Calculated properties

HSE06 hybrid DFT predicts that magnesium substituting for indium near the interface of amorphous HfO2 on amorphous In3GaZn2O8 (1.1 Å into the amorphous In3GaZn2O8 from interface 2, at a site bonded to 6 O) (remark: one site in one model; the glass itself may hold the carrier; involves a charge at which the stack's own anions bond to each other; not converged with the cell's size; this method missed its lab check) has a thermodynamic transition level ε(+1/-1) relative to the valence band maximum of amorphous In3GaZn2O8 of 1.39 eV, a (+1/-1) charge transition level below the CBM of amorphous In3GaZn2O8 of 0.88 eV, a thermodynamic transition level ε(+1/-1) relative to the valence band maximum of amorphous HfO2 of 1.39 eV and a (+1/-1) charge transition level below the CBM of amorphous HfO2 of 4.16 eV.
HISS gives C on O's site near the interface of amorphous Al2O3 on amorphous In3GaZn2O8 (0.3 Å into the amorphous Al2O3 from interface 1) (remark: one site in one model; one charge is only metastable; includes a wider rearrangement of the stack; an unsure charge correction; the same calculation in HSE06 missed its lab check) a thermodynamic transition level ε(+6/+4) relative to the valence band maximum of amorphous In3GaZn2O8 of 3.24 eV.